DFT results

In5As3Se3 in Pmm2; r2SCAN + spin-orbit coupling (remark: The undoped crystal's own electrons and holes change the coefficient by 10 μV/K or more up to 10¹⁹ per cm³ at 600 K and up to 10¹⁹ at 900 K, and the second set's often at heavier doping and lower temperature too. Those values, of which some even have their sign reversed, hang on the gap, and on giving electrons and holes the same relaxation time. r2SCAN usually makes a gap too narrow. HSE06 gives these bands a gap of 0.85 eV); thermopower of the undoped material at 300 K assuming DOS-proportional scattering -649 μV/K; thermopower of the undoped material at 600 K assuming DOS-proportional scattering -307 μV/K; thermopower of the undoped material at 900 K assuming DOS-proportional scattering -201 μV/K
AgCu2SbS4 in I-42m; r2SCAN; Ag RMS displacement per axis at 0 K 0.054 Å; Cu RMS displacement per axis at 0 K 0.056 Å; Sb RMS displacement per axis at 0 K 0.038 Å; S RMS displacement per axis at 0 K 0.054 Å
NiTiGe in Pnma, holes; HSE06 + spin-orbit coupling; peak thermoelectric power factor per relaxation time at 300 K 7.7 ×10¹⁰ W/(m K² s); peak thermoelectric power factor per relaxation time at 600 K 11 ×10¹⁰ W/(m K² s); peak thermoelectric power factor per relaxation time at 900 K 8.0 ×10¹⁰ W/(m K² s)
TiGa4O8 in C2/m, at 600 K; r2SCAN; phonon thermal conductivity (κph) 4.8 W/m·K; isotope-pure lattice thermal conductivity (LTC) 4.8 W/m·K; lattice thermal conductivity including grain-boundary scattering (100 nm grains) 4.0 W/m·K; lattice contribution to the thermal diffusivity 1.4 mm²/s; constant-volume heat capacity 3.40 MJ/(m³ K); heat-capacity-weighted anharmonic linewidth-to-frequency ratio in percent 5.4
In2Mn3Sb3O14 in C2/m; r2SCAN+U (remark: has imaginary modes; without LO-TO splitting); maximum zone-center phonon frequency (no LO-TO splitting) 852 1/cm
MnSrBaO4 in I4mm, at 300 K; r2SCAN+U; force from third-order IFCs as % of that from second-order IFCs at classical thermal displacements 14; 100 × τ_4ph⁻¹/τ_total⁻¹ for heat-carrying modes 5; percent of lattice heat conduction due to interband phonon tunneling 4
SnInCo3S2 in R-3m; r2SCAN; orientationally averaged clamped-ion permittivity 30.37
ThFe4Al8 in I4/mmm; PBEsol; ħω_p for each spin channel 1.9 eV; Fermi-level DOS for each spin direction 0.26 per eV per atom; λep in each spin channel 0.26; transport electron-phonon coupling constant for each spin channel 0.25